Relaxed structures from a DFT study of Mn substituting for Ru at the coincidence interface of RuAl(110) with Ta-terminated WC-type TaN(0001)

They can include metastable forms and reference structures, such as a clean host or a free molecule. Learned potentials proposed many of the starting structures, and made any amorphous part.

A periodic cell (Al72MnN60Ru71Ta80, net moment 2.9 μB), relaxed in r2SCAN with the first 64 atoms held:
284
Lattice="5.9655 8.4365 0 -11.931 8.4365 0 0.6049 -0.4314 24.0188" pbc="T T T"
Ru -0.198 3.877 0.05
Ru 2.674 3.873 0.046
Ru -9.371 7.977 0.029
Ru 2.785 8.096 0.05
Ru 5.657 8.091 0.046
Ru -6.388 12.195 0.029
Ru -3.021 3.96 0.136
Ru -6.536 7.944 0.085
Ru -0.039 8.178 0.136
Ru -3.553 12.163 0.085
Al -7.869 5.762 0.229
Al -4.887 9.981 0.229
Al 1.196 1.733 0.281
Al -4.742 5.963 0.293
Al 4.179 5.951 0.281
Al -1.648 6.105 0.28
Al -1.759 10.181 0.293
Al 1.334 10.323 0.28
Al -1.744 1.773 0.514
Al 1.239 5.992 0.514
Al -7.832 10.123 0.498
Al -4.849 14.341 0.498
N -7.121 5.087 20.329
N -4.138 9.305 20.329
N 0.288 2.91 20.411
N 2.993 4.179 20.408
N -2.124 4.574 20.388
N 0.577 5.854 20.417
N -4.454 6.329 20.361
N -9.497 6.762 20.38
N 3.271 7.128 20.411
N -1.829 7.568 20.38
N -6.803 8.029 20.374
N 5.976 8.397 20.408
N 0.858 8.792 20.388
N -9.223 9.69 20.395
N 3.56 10.072 20.417
N -1.472 10.547 20.361
N -6.514 10.981 20.38
N 1.154 11.786 20.38
N -3.82 12.247 20.374
N -6.24 13.908 20.395
Ta -5.48 4.962 21.841
Ta -7.744 6.663 21.811
Ta -5.074 7.925 21.828
Ta -2.498 9.18 21.841
Ta -4.761 10.881 21.811
Ta -2.091 12.143 21.828
Ta -0.699 1.495 21.908
Ta 2.005 2.802 21.868
Ta -3.192 3.158 21.86
Ta -0.463 4.375 21.855
Ta 2.284 5.713 21.908
Ta -2.798 6.119 21.855
Ta 4.987 7.02 21.868
Ta -0.21 7.376 21.86
Ta -10.173 8.265 21.854
Ta 2.52 8.593 21.855
Ta -7.499 9.578 21.879
Ta 0.185 10.337 21.855
Ta -7.19 12.484 21.854
Ta -4.517 13.796 21.879
Ru -2.602 7.623 24.012
Ru 0.381 11.841 24.012
Al -4.735 3.884 2.289
Ru -6.279 5.935 2.28
Ru -3.239 5.976 2.316
Al -10.754 8.02 2.332
Al -4.771 8.026 2.267
Al -1.754 8.102 2.288
Ru -6.261 10.12 2.334
Ru -3.297 10.155 2.281
Ru -0.257 10.195 2.318
Al -7.77 12.238 2.332
Al -1.79 12.244 2.268
Ru -3.28 14.337 2.333
Ru -0.242 1.742 2.41
Al -1.718 3.864 2.39
Al 1.213 3.882 2.356
Ru -0.286 5.992 2.384
Ru 2.742 5.961 2.408
Al -7.815 8.033 2.36
Al 1.267 8.083 2.389
Al 4.196 8.101 2.357
Ru -9.306 10.166 2.39
Ru 2.697 10.21 2.385
Al -4.832 12.251 2.361
Ru -6.324 14.384 2.39
Al -7.754 5.936 4.434
Al -4.757 5.948 4.426
Ru -6.248 8.041 4.406
Ru -9.26 8.05 4.434
Ru -3.265 8.061 4.41
Ru -0.28 8.075 4.449
Al -4.765 10.154 4.446
Al -1.776 10.166 4.431
Ru -6.275 12.268 4.435
Ru -3.266 12.257 4.409
Ru -0.283 12.277 4.409
Al 1.194 1.745 4.537
Al -1.769 1.751 4.513
Ru 2.699 3.846 4.458
Ru -3.263 3.854 4.453
Ru -0.283 3.865 4.481
Al -1.78 5.967 4.496
Al 1.22 5.97 4.503
Al 4.178 5.963 4.536
Ru 2.702 8.086 4.482
Ru 5.68 8.064 4.46
Al -7.747 10.153 4.459
Al 1.204 10.186 4.503
Al -4.764 14.371 4.459
Al -4.759 3.838 6.549
Ru -6.274 5.934 6.525
Al -4.765 8.046 6.522
Al -7.748 8.054 6.483
Al -1.771 8.051 6.549
Ru -3.278 10.149 6.549
Al -4.762 12.268 6.488
Al -1.783 12.26 6.525
Ru -0.291 1.757 6.623
Al -1.783 3.862 6.612
Al 1.211 3.858 6.567
Ru -3.273 5.947 6.583
Ru -0.267 5.966 6.604
Ru 2.695 5.976 6.62
Al -10.716 8.077 6.555
Al 1.205 8.081 6.605
Al 4.19 8.081 6.571
Ru -9.212 10.184 6.578
Ru -6.254 10.161 6.562
Ru -0.294 10.164 6.59
Ru 2.703 10.192 6.628
Al -7.732 12.295 6.554
Ru -6.229 14.402 6.579
Ru -3.27 14.378 6.559
Al -4.868 5.943 8.576
Ru -9.173 8.06 8.63
Ru -6.314 8.059 8.614
Al -1.856 10.141 8.641
Ru -6.192 12.282 8.633
Ru -3.324 12.272 8.622
Al 1.28 1.753 8.661
Ru -0.25 3.869 8.723
Ru 2.705 3.886 8.669
Al -7.749 5.909 8.665
Al -1.734 5.93 8.698
Al 4.262 5.975 8.662
Ru -3.271 7.984 8.689
Ru -0.306 8.064 8.745
Ru 2.73 8.095 8.73
Ru 5.687 8.104 8.672
Al -4.767 10.131 8.666
Al 1.207 10.148 8.745
Al -7.724 10.213 8.686
Ru -0.287 12.229 8.667
Al -4.735 14.427 8.685
Al -1.767 1.791 8.764
Ru -3.309 3.895 8.8
Al 1.229 6.001 8.756
Al -10.669 8.095 10.528
Al -4.865 8.074 10.511
Al -1.847 12.242 10.514
Al -7.697 12.328 10.529
Al -7.722 8.068 10.748
Al 1.23 8.081 10.748
Al -4.731 12.282 10.746
Al -4.94 3.596 10.81
Al -1.703 3.826 10.756
Al 1.343 4 10.77
Mn -3.575 5.805 10.82
Al -1.873 7.877 10.791
Al 4.324 8.222 10.771
Ru -0.022 1.844 10.915
Ru 2.956 6.078 10.915
Ru -0.575 10.052 10.924
Ru -6.285 5.876 10.959
Ru -0.217 5.953 11.026
Ru -3.387 10.077 10.982
Ru -9.135 10.204 10.996
Ru -6.262 10.223 10.984
Ru -6.138 14.422 10.993
Ru -3.244 14.417 10.973
Ru 2.76 10.183 11.051
Ta -0.801 1.47 13.211
Ta 1.918 2.692 13.211
Ta -3.091 3.255 13.218
Ta -0.428 4.424 13.212
Ta -5.377 4.973 13.227
Ta 2.177 5.685 13.206
Ta -2.698 6.207 13.226
Ta -7.784 6.594 13.182
Ta 4.906 6.908 13.209
Ta -0.12 7.476 13.208
Ta -5.131 7.883 13.153
Ta -10.245 8.255 13.153
Ta 2.57 8.634 13.207
Ta -2.39 9.179 13.216
Ta -7.544 9.556 13.182
Ta 0.287 10.425 13.21
Ta -4.807 10.815 13.182
Ta -2.144 12.105 13.152
Ta -7.262 12.473 13.152
Ta -4.553 13.778 13.18
N 2.961 4.168 14.649
N -6.841 8.013 14.645
N -4.133 9.294 14.645
N -6.553 10.938 14.639
N -3.856 12.23 14.643
N -6.273 13.885 14.649
N -3.566 15.157 14.639
N 0.258 2.88 14.681
N -4.738 3.38 14.708
N -2.072 4.62 14.696
N -7.116 5.073 14.65
N 0.552 5.865 14.68
N -4.43 6.336 14.662
N 3.242 7.098 14.68
N -1.759 7.602 14.702
N 5.945 8.386 14.651
N 0.911 8.838 14.692
N -9.257 9.668 14.65
N 3.537 10.084 14.685
N -1.439 10.552 14.654
Ta -0.708 1.499 16.099
Ta 1.978 2.774 16.088
Ta -3.075 3.211 16.105
Ta -0.402 4.459 16.103
Ta -5.447 4.921 16.088
Ta 2.274 5.718 16.097
Ta -2.767 6.178 16.091
Ta -7.84 6.606 16.066
Ta 4.962 6.992 16.088
Ta -0.092 7.43 16.1
Ta -5.148 7.878 16.058
Ta -10.245 8.264 16.064
Ta 2.581 8.675 16.101
Ta -2.465 9.14 16.084
Ta -7.55 9.546 16.072
Ta 0.218 10.396 16.094
Ta -4.856 10.825 16.065
Ta -2.164 12.096 16.056
Ta -7.262 12.482 16.063
Ta -4.566 13.763 16.071
N 0.292 2.909 17.542
N 2.984 4.185 17.533
N -2.087 4.611 17.539
N -7.143 5.059 17.505
N 0.595 5.866 17.543
N -4.459 6.327 17.516
N 3.275 7.126 17.541
N -1.783 7.575 17.53
N -6.84 8.016 17.507
N 5.967 8.402 17.533
N 0.896 8.828 17.537
N -4.161 9.278 17.504
N -9.239 9.676 17.522
N 3.578 10.083 17.544
N -1.477 10.544 17.514
N -6.554 10.956 17.511
N 1.2 11.794 17.532
N -3.858 12.234 17.507
N -6.256 13.894 17.522
N -3.571 15.173 17.512
Ta -7.832 6.615 18.94
Ta -5.146 7.88 18.943
Ta -4.849 10.834 18.94
Ta -2.163 12.098 18.943
Ta -0.702 1.505 18.996
Ta 1.991 2.781 18.976
Ta -3.09 3.193 18.978
Ta -0.406 4.459 18.983
Ta -5.452 4.918 18.954
Ta 2.281 5.723 18.996
Ta -2.781 6.161 18.967
Ta 4.974 6.999 18.976
Ta -0.107 7.411 18.977
Ta -10.229 8.283 18.965
Ta 2.576 8.676 18.983
Ta -2.47 9.136 18.953
Ta -7.535 9.562 18.969
Ta 0.202 10.379 18.966
Ta -7.247 12.501 18.964
Ta -4.553 13.779 18.968

A slab (Al72MnN60Ru71Ta80, net moment 5.2 μB), relaxed in r2SCAN with the first 64 atoms held:
284
Lattice="5.9655 8.4365 0 -11.931 8.4365 0 0 0 34.61" pbc="T T F"
N -7.121 5.087 13.635
N -4.138 9.305 13.635
N 0.288 2.91 13.717
N -2.124 4.574 13.695
N 0.577 5.854 13.723
N -4.454 6.329 13.667
N -9.497 6.762 13.686
N 3.271 7.128 13.717
N -1.829 7.568 13.686
N -6.803 8.029 13.68
N 0.858 8.792 13.695
N -9.223 9.69 13.701
N 3.56 10.072 13.723
N -1.472 10.547 13.667
N -6.514 10.981 13.686
N 1.154 11.786 13.686
N -3.82 12.247 13.68
N -8.938 12.615 13.714
N -6.24 13.908 13.701
N -5.955 16.833 13.714
Ta -5.48 4.962 15.148
Ta -7.744 6.663 15.117
Ta -5.074 7.925 15.134
Ta -2.498 9.18 15.148
Ta -4.761 10.881 15.117
Ta -2.091 12.143 15.134
Ta -0.699 1.495 15.214
Ta -3.192 3.158 15.166
Ta -0.463 4.375 15.161
Ta 2.284 5.713 15.214
Ta -2.798 6.119 15.161
Ta -0.21 7.376 15.166
Ta -10.173 8.265 15.16
Ta 2.52 8.593 15.161
Ta -7.499 9.578 15.185
Ta 0.185 10.337 15.161
Ta -9.926 11.238 15.174
Ta -7.19 12.484 15.16
Ta -4.517 13.796 15.185
Ta -6.944 15.456 15.174
Ru -2.602 7.623 17.318
Ru 0.381 11.841 17.318
Ru 0.407 3.446 17.375
Ru -8.766 7.546 17.354
Ru -5.931 7.513 17.41
Ru 3.39 7.664 17.375
Ru -2.948 11.731 17.41
Ru -5.783 11.764 17.354
Ru -8.652 11.877 17.371
Ru -5.669 16.095 17.371
Ru -2.416 3.528 17.461
Ru 0.566 7.746 17.461
Al -7.264 5.331 17.554
Al -4.137 5.532 17.618
Al -1.043 5.674 17.604
Al -4.282 9.549 17.554
Al -10.13 9.738 17.606
Al -1.155 9.75 17.618
Al 1.939 9.892 17.604
Al -7.148 13.956 17.606
Al -1.139 1.342 17.839
Al 1.844 5.56 17.839
Al -7.227 9.692 17.823
Al -4.244 13.91 17.823
Ta -0.691 1.522 6.522
Ta -3.074 3.207 6.514
Ta -0.391 4.473 6.52
Ta -5.459 4.899 6.502
Ta 2.291 5.741 6.522
Ta -2.775 6.161 6.507
Ta -7.848 6.593 6.503
Ta -0.091 7.425 6.514
Ta -5.162 7.855 6.5
Ta -10.237 8.279 6.515
Ta 2.591 8.691 6.52
Ta -2.476 9.117 6.502
Ta -7.552 9.546 6.509
Ta 0.208 10.379 6.508
Ta -4.865 10.811 6.503
Ta -9.939 11.228 6.521
Ta -2.179 12.074 6.5
Ta -7.254 12.497 6.515
Ta -4.569 13.764 6.509
Ta -6.956 15.446 6.521
N 0.303 2.928 7.991
N -2.081 4.614 7.983
N 0.602 5.879 7.989
N -4.464 6.308 7.97
N 3.286 7.146 7.991
N -1.781 7.57 7.976
N -6.851 8.002 7.971
N 0.902 8.832 7.983
N -4.166 9.265 7.968
N -9.24 9.685 7.984
N 3.585 10.097 7.989
N -1.481 10.527 7.97
N -6.555 10.953 7.977
N 1.202 11.788 7.976
N -3.868 12.22 7.971
N -8.943 12.634 7.989
N -1.183 13.483 7.968
N -6.258 13.903 7.984
N -3.572 15.171 7.977
N -5.961 16.852 7.989
Ta -0.691 1.524 9.401
Ta -3.075 3.209 9.39
Ta -0.392 4.474 9.397
Ta -5.456 4.905 9.374
Ta 2.292 5.742 9.401
Ta -2.774 6.166 9.381
Ta -7.841 6.6 9.374
Ta -0.092 7.428 9.39
Ta -5.157 7.863 9.372
Ta -10.232 8.282 9.391
Ta 2.591 8.692 9.397
Ta -2.473 9.124 9.374
Ta -7.545 9.551 9.384
Ta 0.209 10.384 9.381
Ta -4.859 10.818 9.374
Ta -9.936 11.23 9.397
Ta -2.174 12.081 9.372
Ta -7.249 12.5 9.391
Ta -4.562 13.769 9.384
Ta -6.953 15.448 9.397
N 0.299 2.922 10.847
N -2.086 4.61 10.835
N -7.142 5.055 10.812
N 0.6 5.873 10.844
N -4.462 6.313 10.817
N 3.282 7.14 10.847
N -1.784 7.57 10.825
N -6.844 8.014 10.819
N 0.896 8.828 10.835
N -4.16 9.273 10.811
N -9.232 9.688 10.838
N 3.583 10.091 10.844
N -1.479 10.532 10.817
N -6.551 10.957 10.828
N 1.199 11.788 10.825
N -3.861 12.232 10.819
N -8.943 12.635 10.845
N -6.249 13.906 10.838
N -3.568 15.175 10.828
N -5.96 16.853 10.845
Ta -7.831 6.614 12.25
Ta -4.848 10.832 12.25
Ta -0.7 1.511 12.303
Ta -3.09 3.194 12.278
Ta -0.406 4.463 12.286
Ta -5.453 4.913 12.256
Ta 2.282 5.729 12.303
Ta -2.782 6.158 12.267
Ta -0.107 7.413 12.278
Ta -5.145 7.876 12.25
Ta -10.227 8.287 12.277
Ta 2.577 8.681 12.286
Ta -2.47 9.131 12.256
Ta -7.533 9.563 12.28
Ta 0.201 10.377 12.267
Ta -9.938 11.224 12.286
Ta -2.162 12.094 12.25
Ta -7.244 12.506 12.277
Ta -4.55 13.781 12.28
Ta -6.955 15.442 12.286
Al -4.145 3.451 19.601
Ru -5.681 5.508 19.606
Ru -2.641 5.545 19.638
Al -4.174 7.595 19.6
Al -1.154 7.669 19.61
Ru -2.698 9.726 19.605
Ru 0.341 9.761 19.636
Al -1.19 11.813 19.601
Ru 0.362 1.299 19.73
Al -1.109 3.431 19.713
Al 1.813 3.442 19.679
Ru 3.343 5.518 19.732
Ru 0.318 5.559 19.703
Al -10.144 7.587 19.672
Al -7.216 7.598 19.697
Al 1.87 7.649 19.716
Al 4.799 7.661 19.682
Ru -8.699 9.73 19.718
Ru -5.661 9.685 19.664
Ru 3.302 9.776 19.704
Al -7.153 11.806 19.662
Al -4.233 11.818 19.698
Ru -2.678 13.902 19.663
Ru -5.715 13.951 19.715
Al -4.166 5.524 21.744
Ru -2.666 7.631 21.739
Al -1.181 9.739 21.74
Ru 0.316 11.85 21.743
Al -1.159 1.315 21.826
Ru -2.685 3.42 21.752
Ru 0.326 3.425 21.803
Al -7.143 5.504 21.774
Al -1.179 5.525 21.81
Al 1.811 5.529 21.826
Ru -8.652 7.61 21.79
Ru -5.655 7.614 21.759
Ru 0.31 7.637 21.771
Ru 3.308 7.643 21.803
Al -7.151 9.716 21.794
Al -4.16 9.722 21.774
Al 1.796 9.743 21.799
Ru -8.622 11.84 21.776
Ru -5.668 11.828 21.793
Ru -2.673 11.832 21.76
Al -4.17 13.938 21.791
Ru -5.652 16.06 21.797
Al -10.139 9.738 21.865
Al -7.146 13.957 21.853
Al -1.227 3.417 23.845
Al -4.161 3.406 23.881
Al 1.854 3.411 23.863
Ru -5.651 5.513 23.883
Ru -2.685 5.522 23.889
Ru 3.295 5.528 23.928
Al -10.134 7.636 23.908
Al -7.14 7.62 23.88
Al -4.162 7.627 23.862
Al -1.181 7.615 23.875
Al 1.793 7.625 23.895
Al 4.799 7.639 23.913
Ru -8.625 9.729 23.919
Ru -5.653 9.732 23.897
Ru -2.666 9.732 23.879
Ru 0.3 9.737 23.885
Ru 3.291 9.737 23.907
Al -7.155 11.846 23.915
Al -4.157 11.838 23.883
Al -1.179 11.845 23.864
Ru -5.645 13.95 23.917
Ru -2.672 13.95 23.892
Ru 0.309 1.356 23.984
Ru 0.313 5.477 23.96
Al -1.243 1.252 26.029
Ru -2.629 3.409 25.999
Al -7.137 5.505 25.987
Al -4.163 5.512 25.991
Al -1.247 5.572 26.001
Al 1.851 5.565 26.029
Ru -8.617 7.596 25.998
Ru -5.65 7.623 25.978
Ru 0.302 7.623 25.991
Ru 3.29 7.628 26.007
Ru -2.688 7.651 25.979
Al -10.056 9.679 26.025
Al -7.141 9.737 26.009
Al -4.165 9.744 25.988
Al -1.178 9.736 25.979
Al 1.792 9.737 25.993
Ru -8.682 11.848 26.019
Ru -5.643 11.843 25.995
Ru -2.668 11.841 25.984
Ru 0.303 11.841 25.976
Al -7.134 13.954 26.017
Al -4.162 13.951 25.997
Ru -5.647 16.071 26.011
Mn 0.309 3.407 26.095
Ru 0.32 1.484 28.02
Ru 0.292 5.334 28.015
Al -4.194 3.395 28.064
Ru -5.663 5.517 28.088
Ru -2.725 5.519 28.107
Ru 3.363 5.56 28.126
Al 1.747 7.549 28.086
Al -7.126 7.623 28.082
Al -4.17 7.631 28.075
Al -1.17 7.552 28.068
Al -10.138 7.699 28.084
Al 4.831 7.7 28.094
Ru -8.581 9.732 28.127
Ru -5.636 9.734 28.097
Ru -2.645 9.716 28.083
Ru 0.281 9.712 28.096
Ru 3.213 9.692 28.118
Al -4.145 11.835 28.076
Al -7.114 11.859 28.081
Al -1.187 11.856 28.069
Ru -5.621 13.976 28.115
Ru -2.686 13.972 28.091
Al -1.36 3.383 28.232
Al 1.974 3.43 28.242

A slab (Al72MnN60Ru71Ta80, net moment 10.3 μB), relaxed in r2SCAN with the first 64 atoms held:
284
Lattice="5.9655 8.4365 0 -11.931 8.4365 0 0 0 34.61" pbc="T T F"
N -7.121 5.087 13.635
N -4.138 9.305 13.635
N 0.288 2.91 13.717
N -2.124 4.574 13.695
N 0.577 5.854 13.723
N -4.454 6.329 13.667
N -9.497 6.762 13.686
N 3.271 7.128 13.717
N -1.829 7.568 13.686
N -6.803 8.029 13.68
N 0.858 8.792 13.695
N -9.223 9.69 13.701
N 3.56 10.072 13.723
N -1.472 10.547 13.667
N -6.514 10.981 13.686
N 1.154 11.786 13.686
N -3.82 12.247 13.68
N -8.938 12.615 13.714
N -6.24 13.908 13.701
N -5.955 16.833 13.714
Ta -5.48 4.962 15.148
Ta -7.744 6.663 15.117
Ta -5.074 7.925 15.134
Ta -2.498 9.18 15.148
Ta -4.761 10.881 15.117
Ta -2.091 12.143 15.134
Ta -0.699 1.495 15.214
Ta -3.192 3.158 15.166
Ta -0.463 4.375 15.161
Ta 2.284 5.713 15.214
Ta -2.798 6.119 15.161
Ta -0.21 7.376 15.166
Ta -10.173 8.265 15.16
Ta 2.52 8.593 15.161
Ta -7.499 9.578 15.185
Ta 0.185 10.337 15.161
Ta -9.926 11.238 15.174
Ta -7.19 12.484 15.16
Ta -4.517 13.796 15.185
Ta -6.944 15.456 15.174
Ru -2.602 7.623 17.318
Ru 0.381 11.841 17.318
Ru 0.407 3.446 17.375
Ru -8.766 7.546 17.354
Ru -5.931 7.513 17.41
Ru 3.39 7.664 17.375
Ru -2.948 11.731 17.41
Ru -5.783 11.764 17.354
Ru -8.652 11.877 17.371
Ru -5.669 16.095 17.371
Ru -2.416 3.528 17.461
Ru 0.566 7.746 17.461
Al -7.264 5.331 17.554
Al -4.137 5.532 17.618
Al -1.043 5.674 17.604
Al -4.282 9.549 17.554
Al -10.13 9.738 17.606
Al -1.155 9.75 17.618
Al 1.939 9.892 17.604
Al -7.148 13.956 17.606
Al -1.139 1.342 17.839
Al 1.844 5.56 17.839
Al -7.227 9.692 17.823
Al -4.244 13.91 17.823
Ta -0.691 1.523 6.522
Ta -3.074 3.207 6.514
Ta -0.391 4.473 6.52
Ta -5.459 4.899 6.502
Ta 2.292 5.741 6.522
Ta -2.775 6.161 6.508
Ta -7.848 6.593 6.503
Ta -0.091 7.425 6.514
Ta -5.162 7.856 6.5
Ta -10.237 8.279 6.515
Ta 2.592 8.691 6.52
Ta -2.476 9.118 6.502
Ta -7.551 9.546 6.509
Ta 0.208 10.38 6.508
Ta -4.865 10.811 6.503
Ta -9.939 11.228 6.521
Ta -2.179 12.074 6.5
Ta -7.254 12.497 6.515
Ta -4.569 13.764 6.509
Ta -6.956 15.446 6.52
N 0.303 2.928 7.99
N -2.081 4.614 7.982
N 0.602 5.879 7.988
N -4.464 6.308 7.969
N 3.286 7.146 7.99
N -1.781 7.57 7.975
N -6.851 8.002 7.97
N 0.902 8.832 7.982
N -4.166 9.265 7.967
N -9.24 9.685 7.984
N 3.585 10.097 7.988
N -1.481 10.527 7.969
N -6.555 10.953 7.976
N 1.202 11.788 7.975
N -3.868 12.22 7.97
N -8.943 12.634 7.989
N -1.183 13.483 7.967
N -6.258 13.903 7.984
N -3.572 15.171 7.976
N -5.961 16.852 7.989
Ta -0.691 1.524 9.401
Ta -3.075 3.209 9.39
Ta -0.392 4.474 9.397
Ta -5.456 4.905 9.374
Ta 2.292 5.742 9.401
Ta -2.774 6.166 9.381
Ta -7.841 6.6 9.374
Ta -0.092 7.428 9.39
Ta -5.157 7.863 9.372
Ta -10.232 8.282 9.391
Ta 2.591 8.692 9.397
Ta -2.473 9.124 9.374
Ta -7.545 9.551 9.384
Ta 0.209 10.384 9.381
Ta -4.859 10.818 9.374
Ta -9.936 11.23 9.397
Ta -2.174 12.081 9.372
Ta -7.249 12.5 9.391
Ta -4.562 13.769 9.384
Ta -6.953 15.448 9.397
N 0.299 2.922 10.847
N -2.086 4.61 10.834
N -7.142 5.055 10.812
N 0.6 5.873 10.843
N -4.462 6.313 10.817
N 3.282 7.14 10.847
N -1.784 7.57 10.825
N -6.844 8.014 10.819
N 0.896 8.828 10.835
N -4.16 9.273 10.811
N -9.232 9.688 10.838
N 3.583 10.091 10.844
N -1.479 10.532 10.817
N -6.551 10.957 10.828
N 1.199 11.788 10.825
N -3.861 12.232 10.819
N -8.943 12.635 10.845
N -6.249 13.906 10.838
N -3.568 15.175 10.827
N -5.96 16.853 10.845
Ta -7.831 6.614 12.25
Ta -4.848 10.832 12.25
Ta -0.7 1.511 12.303
Ta -3.09 3.194 12.278
Ta -0.406 4.463 12.286
Ta -5.453 4.913 12.256
Ta 2.282 5.729 12.303
Ta -2.781 6.159 12.267
Ta -0.107 7.413 12.278
Ta -5.145 7.876 12.25
Ta -10.227 8.287 12.277
Ta 2.577 8.681 12.286
Ta -2.47 9.131 12.256
Ta -7.533 9.563 12.28
Ta 0.201 10.377 12.267
Ta -9.938 11.224 12.286
Ta -2.162 12.094 12.25
Ta -7.244 12.506 12.277
Ta -4.55 13.781 12.28
Ta -6.955 15.442 12.286
Al -4.135 3.451 19.611
Ru -5.678 5.506 19.608
Ru -2.641 5.546 19.635
Al -4.174 7.596 19.601
Al -1.156 7.67 19.611
Ru -2.697 9.725 19.605
Ru 0.341 9.764 19.636
Al -1.192 11.814 19.603
Ru 0.362 1.301 19.727
Al -1.115 3.431 19.716
Al 1.816 3.442 19.68
Ru 3.347 5.521 19.73
Ru 0.317 5.557 19.704
Al -10.144 7.586 19.669
Al -7.212 7.597 19.698
Al 1.868 7.649 19.717
Al 4.8 7.661 19.68
Ru -8.698 9.728 19.715
Ru -5.661 9.685 19.663
Ru 3.3 9.774 19.701
Al -7.16 11.804 19.67
Al -4.231 11.816 19.698
Ru -5.716 13.947 19.718
Ru -2.68 13.901 19.665
Al -4.154 5.522 21.748
Ru -2.667 7.637 21.742
Al -1.18 9.741 21.744
Ru 0.319 11.852 21.742
Al -1.166 1.313 21.812
Ru -2.672 3.416 21.774
Ru 0.323 3.426 21.804
Al -7.153 5.502 21.767
Al -1.195 5.529 21.802
Al 1.828 5.533 21.806
Ru -8.651 7.61 21.788
Ru -5.652 7.612 21.762
Ru 0.307 7.637 21.773
Ru 3.309 7.646 21.804
Al -7.148 9.718 21.791
Al -4.16 9.722 21.773
Al 1.796 9.747 21.801
Ru -8.634 11.838 21.794
Ru -5.668 11.83 21.789
Ru -2.674 11.829 21.762
Al -4.168 13.935 21.798
Ru -5.651 16.055 21.795
Al -10.136 9.735 21.85
Al -7.15 13.954 21.858
Ru 0.301 1.3 23.928
Al -4.158 3.412 23.885
Al -1.188 3.421 23.904
Al 1.809 3.404 23.904
Ru -5.666 5.517 23.863
Ru -2.679 5.521 23.905
Ru 0.331 5.526 23.886
Ru 3.29 5.519 23.939
Al -10.131 7.625 23.902
Al -7.144 7.624 23.879
Al -4.151 7.623 23.878
Al -1.195 7.625 23.885
Al 1.806 7.64 23.89
Al 4.791 7.625 23.91
Ru -8.629 9.73 23.91
Ru -5.647 9.732 23.895
Ru -2.669 9.736 23.884
Ru 0.302 9.738 23.892
Ru 3.3 9.744 23.909
Al -7.147 11.842 23.902
Al -4.16 11.839 23.884
Al -1.179 11.843 23.863
Ru -5.647 13.948 23.93
Ru -2.672 13.949 23.907
Al -4.225 5.516 25.925
Al -1.123 5.522 25.931
Al -1.186 1.299 26.031
Ru 0.315 3.401 25.993
Al -7.13 5.514 26.009
Al 1.784 5.521 26.035
Ru -8.629 7.621 25.987
Ru -5.657 7.634 25.975
Ru 0.31 7.64 25.975
Ru 3.293 7.629 25.994
Al -10.117 9.733 26.006
Al -7.147 9.738 25.996
Al -4.16 9.736 26.005
Al -1.191 9.733 26.002
Al 1.809 9.741 26.007
Ru -8.638 11.847 25.999
Ru -5.654 11.842 25.992
Ru -2.669 11.842 25.975
Ru 0.307 11.836 25.966
Al -4.152 13.95 26.03
Al -7.147 13.957 26.04
Ru -5.648 16.063 26.003
Ru -2.668 3.457 26.075
Ru -2.68 7.585 26.062
Ru 0.36 1.247 28.111
Al -4.232 3.326 28.074
Al -1.096 3.292 28.095
Al 1.792 3.417 28.084
Ru -5.553 5.52 28.09
Mn -2.675 5.514 28.142
Ru 0.203 5.514 28.104
Ru 3.268 5.528 28.122
Al -10.091 7.592 28.081
Al -7.13 7.615 28.071
Al 1.777 7.612 28.077
Al 4.784 7.614 28.09
Al -4.249 7.737 28.082
Al -1.123 7.704 28.073
Ru -8.63 9.734 28.1
Ru 0.307 9.734 28.102
Ru 3.287 9.707 28.116
Ru -5.696 9.784 28.097
Ru -2.671 9.762 28.102
Al -7.17 11.882 28.082
Al -4.156 11.856 28.077
Al -1.16 11.855 28.067
Ru -2.639 13.94 28.108
Ru -5.647 13.953 28.117
